Simulation summary

compound	symmetry	system	theory	remark	result
Ir(111) with one fcc-bound O atom per four top-layer Ir atoms (2×2 periodicity)	-	Si atom (in C2H7NSi; bonded to H and N, and to O and Ir of the surface) of reacted SiH3(NMe2) (split into C2H7NSi (on Ir and O), H (on Ir) and OH (with O from the slab, with no bond to the surface)), coverage 0.98 per nm²	PBEsol ΔSCF on r2SCAN+rVV10 geometries	not checked against measurements; other products may be lower	core-level Si 2p3/2 binding-energy shift (relative to Si bonded to 3 H and N in gaseous SiH3(NMe2), after adding the adsorbate-free surface's work function) -0.69 eV
otherwise H-covered Ge(001)-2×1	-	reaction SiH2Cl2(g) → SiHCl2* + H* (dissociative adsorption; SiHCl2 goes to the Sn atom and H to the Ge atom) at the two atoms of one dimer (bare Ge and bare Sn), 2.56 nm² cell	r2SCAN+rVV10	-	zero-point energy correction to the adsorption energy before reaction 0.01 eV
SiO2 on strained Si0.75Ge0.25(110), lattice-matched in-plane to Si	-	Si dangling bond (backed by three Si, a centre of the Pb family) near the interface, 0.9 Å into the Si0.75Ge0.25 from interface 1, total charge 0, reaction: Si• + HF → Si-F + H	DFT-r2SCAN	one path at one site in one model; not checked against measurements	asymptotic reaction energy (separated reactants to separated products) 0.26 eV
bare AlN(10-10)	-	ordered monolayer of the carboxylic acid C3H6O2 (R-COOH → RCOO* + H*, R = ethyl, H* on a surface anion)	r2SCAN+rVV10 on rev-vdW-DF2 geometries	not checked against measurements; a small difference, which magnifies errors	ΔE per added molecule (2.59 → 3.24 molecules/nm², ΔE < 0 favorable) -4.9 eV; ΔE per added molecule (3.24 → 4.32 molecules/nm², ΔE < 0 favorable) -2.7 eV
rhombohedral LaAlO3	R-3c	(F_O–Mg_Al) defect complex, charge 0	DFT-r2SCAN	-	average partial charge from Bader analysis of 2 oxygen atoms 3.3 Å away from the defect center -1.56 e; Q_O (Bader, single atom at r = 3.4 Å from the defect centre) -1.56 e; Q_O (Bader, single atom at r = 3.5 Å from the defect centre) -1.56 e; Q_O (Bader, single atom at r = 4.8 Å from the defect centre) -1.57 e; Q_Al (Bader, single atom at r = 4.8 Å from the defect centre) 2.51 e
gas-phase dissociative ionization e⁻ + B(NH2)(NHtBu)2 → B(NHtBu)2 + NH2⁺ + 2 e⁻	-	-	PBE0-D3(BJ)//ωB97X-D3(BJ)	not checked against measurements	0 K thermochemical threshold energy 16.07 eV
polar orthorhombic (Pca21) Hf0.5Zr0.5O2 with Y on 6.25% of the cation sites and Ta on 6.25% of the cation sites	-	(001) film at 0% biaxial strain, one quasi-random Hf14Zr14Y2Ta2O64 cell, uniform polarization reversal with the polar and spacer layers swapping roles	HSE06 on r2SCAN+rVV10 geometries	-	calculated energy band gap (at the transition state) 5.55 eV
O-deficient antipolar orthorhombic (Pbca) ZrO2 with 1.56% of the O sites vacant, uncompensated	-	clamped to the polar phase's (111) plane at 0% biaxial strain, in its own lowest orientation, Zr32O63 cell	DFT-PBEsol	not checked against measurements	relative energy (polar Pca2_1 film = 0) -12.2 meV per formula unit
dissociation of adsorbed Si2Cl6 into 2 adsorbed SiCl3 on the Si-terminated NiSi2(111) surface precovered with 15.6 Ni per nm²	-	1.15 nm² cell	rev-vdW-DF2	not checked against measurements	surface reaction energy ΔE, each adsorbate in its own cell -2.47 eV
amorphous In-Ga-Zn-O (In:Ga:Zn = 4:1:1)	-	In atom (bonded to 5 O; 3.74 Å from the defect) at interstitial H (charge -1; as H on metal; nearest metals Zn at 1.7 Å, In at 1.8 Å, Ga at 2.8 Å, In at 3.3 Å and In at 3.4 Å)	DFT-r2SCAN	not checked against measurements; a learned potential made the glass; usually not the lowest form at this charge; without the cell's charged background, about 0.2 eV higher per unit of positive charge; with the core hole its sign may differ	initial-state ΔBE(In 1s) vs. the In mean in the defect-free film -0.03 eV; initial-state indium 1s core-electron binding energy minus that of the same atom without the defect 0.02 eV
perovskite SrTiO3 supercell of 8 formula units with 2 Ti replaced by Er and 1 O removed	-	lowest arrangement found, stress-free, space group P1, pseudocubic axes a ≤ b ≤ c, single domain at 0 K and fixed strain	r2SCAN+rVV10 with PBEsol's Born charges and ε∞	this method missed its lab check; the cell is polar, so this may be a frozen ferroelectric's response; omits the quantum motion that keeps real SrTiO3 non-polar	b-axis large-signal dielectric constant κ for a ±1 MV/cm field swing 40.3; induced polarization along b at 1 MV/cm (stiffer sense) 3.03 μC cm⁻²; ESD at 1 MV/cm along b (stiffer bias polarity) 1.48 J/cm³; field-induced polarization at 1 MV/cm along b in the softer sense 3.92 μC cm⁻²; energy storage density at 1 MV/cm along b, in the softer direction 2.11 J/cm³
TiC (titanium carbide)	Fm-3m	Bi diffusing by the vacancy mechanism, on Ti's site, paired with a vacancy of Ti	DFT-r2SCAN	-	net atomic charge of Bi from Bader analysis, lowest-energy state 0.63 e; Bi magnetic moment in the lowest-energy configuration 0 μB; relaxation volume in the lowest-energy state 8.0 Å^3; nearest bismuth-carbon separation in the lowest-energy state 2.35 Å; nearest bismuth-titanium separation in the lowest-energy state 3.01 Å
lone Ag adatom on biaxially stretched graphene (1.5% tensile strain)	-	-	DFT-PBEsol	the same calculation in r2SCAN+rVV10 missed its lab check on metal adatoms	adsorption energy relative to the free atom (negative = bound) -0.124 eV
bare Cu2O(111)	-	surface Cu atom (bonded to O, and to F of the adsorbate; 0.7 Å below the adsorbate-free surface's top heavy atom) beside reacted HF (split into F (on Cu) and H (on O)), coverage 0.81 per nm²	r2SCAN+rVV10	another termination may be more stable; the surface is metastable, as it has a lower form; includes a rearrangement of the slab; other products may be lower	length of the Cu–O bond 1.84 Å; Cu(surface)-F(adsorbate) bond distance 1.79 Å
a free-standing (210) film of 4 cation layers cut from brookite (Pbca) TiO2	-	indexed on a 9.2 × 5.4 × 5.1 Å cell, with 4 H2O taken up on each face per 73 Å² cell	r2SCAN+rVV10	not checked against measurements; sensitive to the arrangement of H	mean metal–ligand bond distance ⟨d⟩ in metal layer 1 numbered from the termination with the higher vacuum level 1.940 Å; mean metal–ligand bond distance ⟨d⟩ in metal layer 2 numbered from the termination with the higher vacuum level 1.944 Å; mean metal–ligand bond distance ⟨d⟩ in metal layer 3 numbered from the termination with the higher vacuum level 1.943 Å; mean metal–ligand bond distance ⟨d⟩ in metal layer 4 numbered from the termination with the higher vacuum level 1.938 Å
hexagonal BN	-	(C_B–C_N) defect complex, at the measured lattice, charge +1, spin 1/2, about C2v symmetry, nucleus: B with 2 N at 1.43 Å and 1 C at 1.54 Å, 1.54 Å from the atom with the most spin, mean of 2 alike	r2SCAN on HSE06 geometries	in a test radical the isotropic part was over 25% off the all-electron value	¹¹B Fermi contact term A_iso -19.7 MHz; b(¹¹B) (A∥ = a + 2b) 1.15 MHz
thermal (non-plasma) ALD of MoSi2 on the Mo/Si-terminated tetragonal MoSi2(110) surface, Mo(CO)6 first, then Si2Cl6, then H2	-	doses: 10 Pa for 2 s then 100 Pa for 10 s then 100 Pa for 10 s, with 5 s purges	a mean-field microkinetic model on optB88-vdW//rev-vdW-DF2 (worse than guessing on published processes)	this model missed its lab check; growth from the precursor alone may be false; the model has no sink for the precursor's carbon, so any that stays limits growth; some by-products' volatility is assumed; unlimited, CVD-like growth from an endless supply of gas, with solid C favoured; the amount may depend on the film's assumed reach; the precursor alone deposits more if its residues can form a compound	net number of Mo atoms deposited per unit area per cycle at 400 °C 88 atoms/nm²; net number of Si atoms deposited per unit area per cycle at 400 °C 180 atoms/nm²
amorphous Ga2O3	-	Ga atom (bonded to 6 O; 2.54 Å from the defect) at interstitial H (charge +1; as a hydroxyl; nearest metals Ga at 2.5 Å, Ga at 2.5 Å, Ga at 2.6 Å, Ga at 2.8 Å and Ga at 2.8 Å)	LAK on r2SCAN geometries	such values missed their lab check; a learned potential made the glass	⁷¹Ga QCC (C_Q) -10.3 MHz
SiO2 on the polar faces of 4H-SiC	-	O atom (bonded to 3 Si at 1.80 to 1.90 Å; 2.6 Å from the defect's centre; 0.4 Å into the 4H-SiC from the interface at the C face (000-1) of 4H-SiC) at a Si vacancy (charge +1; spin moment 1 μB; 1.4 Å into the 4H-SiC from the interface at the C face (000-1) of 4H-SiC) in a stack	PBEsol ΔSCF on HSE06 geometries	atoms' shifts narrowly missed their lab check; one small model of the interface; the mean of any spin-split line; atoms move off their sites	O 1s binding energy shift with respect to the same atom without the defect 1.65 eV
the aqueous cleavage of the Si-O bond of Si(OH)3-OSi(NH2)3 (a cluster model of silicon oxynitride) by HF2⁻	-	3 further explicit waters, etchant at 1 mol/L, associative path	LC-ωPBE-D3(BJ)/SMD//B3LYP-D4	this method missed its lab check	effective activation Gibbs energy at 25 °C (maximum rise above the lowest preceding minimum, reactants included) 47.4 kJ mol⁻¹; common logarithm of the transition-state theory (TST) rate per bond per second in 1 molar etchant at 25 °C 4.5
gaseous C2F5CH=CH2	-	name: 3,3,4,4,4-pentafluoro-1-butene	CCSD(T)//ωB97X-D3(BJ)	not checked against measurements; the ion is at best metastable; a dipole-bound anion wouldn't show in this basis	adiabatic electron affinity with substantial bond lengthening in the anion -0.30 eV
amorphous In-Ga-Zn oxide (In:Ga:Zn = 3:1:1)	-	O atom (neighbours Ga at 1.98 Å (which has 4 O), In at 2.05 Å (4 O), In at 2.06 Å (5 O), Zn at 2.11 Å (4 O); 1.87 Å from the defect) at an O vacancy (charge +2; the missing O was bonded to 3 In and 1 Zn; nearest metals Zn at 2.1 Å, In at 2.3 Å, In at 2.4 Å, In at 2.6 Å and Ga at 3.8 Å), 1 eV broadening, energy scale calibrated to ZnO's measured peak	r2SCAN with half a core hole	such values missed their lab check; a learned potential made the glass	O K-edge onset energy (σ = 0.25 Mb) 532.03 eV; spectral centroid E_c of the oxygen K-edge absorption in the range 528 to 548 eV 538.72 eV; location of the 1st of 2 maxima in the O K-edge absorption cross-section 535.4 eV; O K-edge photoabsorption peak location (no. 2 of 2) 537.5 eV
monoanion [Cu(C2H4NO2)3]⁻ in water solution	-	square pyramidal, doublet, ligand bound by 3 amine N and 2 carboxyl O; ligand, in any protonation state: glycinate	B3LYP-D4/C-PCM with 12 explicit outer waters	-	mean length of the Cu–N bonds to the ligand's amine donors 2.035 Å; average bond distance between Cu and the carboxyl O of the ligand 2.149 Å; hydrogen-bond number N_HB (donor: solute, acceptor: outer waters) 2; number of solute–outer water hydrogen bonds with the solute as acceptor 9
hydroxylated α-Al2O3 (0001) with a bridging OH density of 15.3 nm⁻²	-	reaction O-H* + (O)2SiH(NMe2)* → (O)3SiH* + HNMe2 (later ligand exchange; following O-H* + SiH(NMe2)3 → O-SiH(NMe2)2* + HNMe2 and then O-H* + O-SiH(NMe2)2* → (O)2SiH(NMe2)* + HNMe2; the grafted Si is bonded to two O of the surface), 1.37 nm² cell	RPBE//r2SCAN+rVV10	not checked against measurements	energy of the separated products relative to the initial state -0.36 eV
amorphous In-Ga-Zn-O (In:Ga:Zn = 2:1:2)	-	In atom (bonded to 6 O; 3.04 Å from the defect) at interstitial H (charge +1; as a hydroxyl; nearest metals Zn at 2.4 Å, Zn at 2.5 Å, Zn at 2.5 Å, In at 2.6 Å and In at 3.0 Å)	DFT-r2SCAN	not checked against measurements; a learned potential made the glass; includes a lasting rearrangement of the glass; without the cell's charged background, about 0.2 eV higher per unit of positive charge; with the core hole its sign may differ	initial-state ΔBE(In 1s) vs. the In mean in the defect-free film -0.19 eV; initial-state indium 1s core-electron binding energy minus that of the same atom without the defect 0.36 eV
wurtzite GaN	P63mc	As on N's site next to As on N's site, charge +1, spin 1/2, about Cs symmetry, nucleus: Ga with 3 N at 1.92 to 1.93 Å and 1 As at 2.29 Å, 2.29 Å from the atom with the most spin, mean of 2 alike	PBEsol on HSE06 geometries	the isotropic part lacks core polarization	gallium-69 contact hyperfine constant -18.2 MHz; ⁶⁹Ga anisotropic hyperfine parameter b (A∥ = a + 2b) -0.87 MHz
Ru solute atom in the Σ9 (114)/[1-10] symmetric tilt GB of face-centred cubic Rh	-	substituting on the most compressed Rh site, one solute atom per 1.23 nm²	DFT-r2SCAN	this method missed its lab check	E_seg relative to a substitutional site in bulk Rh (negative if bound) 0.01 eV
atomic I adsorbed on Si-terminated CoSi2(111) precovered with 3.4 (EtCp) per nm²	-	1.49 nm² cell	r2SCAN+rVV10//rev-vdW-DF2	the same calculation in rev-vdW-DF2 missed its lab check on clean surfaces; the layer has a lower arrangement that the search missed; the clean surface's cell may differ in width	E_ads − E_ads(clean surface), positive if weaker 0.29 eV
gas-phase ion-pair formation e⁻ + Cr(CO)4(CNMe) → Cr(CO)3(CNMe)⁻ + CO⁺ + e⁻	-	CNMe: methyl isocyanide	r2SCAN-D4//ωB97X-D3(BJ)	not checked against measurements	0 K thermochemical threshold energy 14.08 eV
Ru on W's site beside an adatom of H in free-standing monolayer 2H-WSe2	-	-	dielectric-dependent range-separated hybrid r2SCAN	the same atoms are lower as another defect; such values missed their lab check	ε(+/0) − E_v 1.05 eV; E_c − ε(+/0) 1.53 eV; (+1/0) charge transition level relative to the vacuum level -4.72 eV; ε(0/−) − E_v 1.85 eV; E_c − ε(0/−) 0.73 eV; (0/-1) charge transition level relative to the vacuum level -3.92 eV
CHNH2(ads) → NH2(ads) + CH(ads) on Ni2Al3(10-11) with Al termination	-	-	rev-vdW-DF2	-	length of the breaking C-N bond in the transition state 1.90 Å; absolute value of the transition-state imaginary frequency, frozen slab 522 cm-1; Bader charge on the adsorbate in the transition state (net) -1.95 e; ZPVE correction to the forward barrier height -0.11 eV
zinc-blende GaSb	F-43m	Ar_i defect	r2SCAN+rVV10	-	argon Bader net charge at a total defect charge of 0 -0.18 e